When rhombohedral C6H4Br5Mo2S4 (R-3, #148) is calculated with r2SCAN+rVV10, the d_NN(C–H) is 1.08 Å, the nearest-neighbour spacing d(C–C) is 1.34 Å, the d_NN(C–S) is 1.72 Å, the d_NN(Mo–Br) is 2.60 Å and the d_NN(H–Br) is 3.00 Å. When monoclinic LiPb2CeSe4 (P2/m, #10) is calculated with r2SCAN+rVV10, the d_NN(Li–Se) is 2.88 Å, the d_NN(Ce–Se) is 2.93 Å and the d_NN(Pb–Se) is 3.04 Å. When tetragonal Li2MgPaS4 (I-4m2, #119) is calculated with DFT-r2SCAN, the d_NN(Mg–S) is 2.58 Å, the d_NN(Li–S) is 2.68 Å and the d_NN(Pa–S) is 2.68 Å. We ran r2SCAN+rVV10 on rhombohedral Rb4UPu3S8 (R-3m, #166) and found that its d_NN(U–S) is 2.81 Å, its d_NN(Pu–S) is 2.82 Å and its d_NN(Rb–S) is 3.32 Å.